Calculated properties

Calculations on Si2GeN4 (space group Imma) with PBE+D3 (remark: doubtful: it includes the strain energy of another functional's geometry) yield an energy of mixing from Ge3N4 and Si3N4 in the Fd-3m structure of 72.19 meV/atom.